Calculated properties

When monoclinic C17H12N6O3S2 (C2/c, no. 15) is calculated with r2SCAN+rVV10, the electrons per atom (filled shells, C 2p) is 2.6, the band centre from the valence band top (filled shells, C 2p) is -5.26 eV, the electrons per atom (filled shells, H 1s) is 0.7, the band centre from the valence band top (filled shells, H 1s) is -5.90 eV, the electrons per atom (filled shells, O 2p) is 4.2 and the band centre from the valence band top (filled shells, O 2p) is -5.34 eV.
We ran r2SCAN+rVV10 on triclinic C14H21NO4 (P-1, no. 2) and found that its hole mass (along a) is 5.3 m_e and its hole mass (at 8° from b) is 22 m_e.
We ran DFT (r2SCAN) on trigonal CuRh3Zr2 (P-3m1, no. 164) and found that its plasma frequency is 3.37 eV, its rms Fermi velocity is 4.56 ×10⁵ m/s, its resistivity times mean free path is 21.7 ×10⁻¹⁶ Ω m², its lowest plasma frequency is 3.36 eV, its highest plasma frequency is 3.38 eV and its resistivity times mean free path along best axis is 20.8 ×10⁻¹⁶ Ω m².
We ran hybrid DFT (HSE06) on monoclinic Ba2NpO10P2 (C2/m, no. 12) and found that its calculated band gap is 3.7 eV.
When orthorhombic Cu3Ni9Ta4 (Pmm2, no. 25) is calculated with DFT (r2SCAN), the absorption of a small sphere in water (400 to 700 nm) is 9.4 μm²/μm³ and the absorption of a small sphere in water (700 to 1350 nm) is 3.8 μm²/μm³.
We ran DFT (r2SCAN) on cubic NiCuTe (F-43m, no. 216) and found that its calculated band gap is 0.0 eV.
When orthorhombic MoMgPoO6 (P21212, no. 18) is calculated with r2SCAN+rVV10, the electrons per atom (filled shells, Mo 4d) is 3.4, the band centre from the valence band top (filled shells, Mo 4d) is -4.21 eV, the electrons per atom (filled shells, Po 6p) is 1.7, the band centre from the valence band top (filled shells, Po 6p) is -3.85 eV, the electrons per atom (filled shells, O 2p) is 4.9 and the band centre from the valence band top (filled shells, O 2p) is -2.30 eV.
When tetragonal Al4Ni3Fe (P4/mmm, no. 123) is calculated with DFT (r2SCAN), the nearest neighbours (Ni–Al) is 2.47 Å and the nearest neighbours (Fe–Al) is 2.56 Å.
We ran DFT (r2SCAN) on trigonal Mo3V8Ti (P3m1, no. 156) and found that its reflectance (450 nm) is 60 %, its reflectance (550 nm) is 61 %, its reflectance (633 nm) is 62 % and its reflectance (650 nm) is 62 %.
When tetragonal Al5CoLa (P4/mmm, no. 123) is calculated with DFT (r2SCAN), the quadrupole coupling size (Co) is 14.8 MHz and the highest NQR line (Co) is 3.17 MHz.
When monoclinic Pt2PdSr4 (Cm, no. 8) is calculated with DFT (r2SCAN), the states at the Fermi level per eV per atom of its element (Sr 4d) is 0.36, the states at the Fermi level per eV per atom of its element (Pd 4d) is 0.063 and the states at the Fermi level per eV per atom of its element (Pt 5d) is 0.10.
When monoclinic AlPd8Sb2 (C2/m, no. 12) is calculated with DFT (r2SCAN), the states at the Fermi level per eV per atom of its element (Pd 4d) is 0.24, the states at the Fermi level per eV per atom of its element (Al 3p) is 0.32, the states at the Fermi level per eV per atom of its element (Sb 5s) is 0.054 and the states at the Fermi level per eV per atom of its element (Sb 5p) is 0.43.